First-principles data

1. N at interstitial positions of the Σ5 (310)[001] symmetric tilt grain boundary in fcc Cu, one N atom per 0.20 nm² of boundary, pulled along its normal at 0 K with the lateral lattice held, 40-site bicrystal 3.6 Å across at its narrowest with boundaries 12 Å apart, strain counted from the clean bicrystal's length, tension positive: DFT (r2SCAN) normal stress (at 15.75% strain) 12.0 GPa